compound	space group	theory	result
Zr4RhCo3	No. 123	MACE-MPA-0 (machine-learned potential)	G_Hill 31.11 GPa; Young's modulus (Voigt–Reuss–Hill average) 86.53 GPa; second-order elastic constant C11 178.9 GPa; second-order elastic constant C12 106.0 GPa; second-order elastic constant C13 111.3 GPa; second-order elastic constant C33 172.9 GPa
imiterite (Ag2HgS2)	No. 14	PBEsol	G_Hill 14.15 GPa; Young's modulus (Voigt–Reuss–Hill average) 39.64 GPa; Poisson's ratio (Hill) 0.401; polycrystalline P-wave velocity 3.249 km s⁻¹; S-wave velocity of the polycrystalline material 1.322 km s⁻¹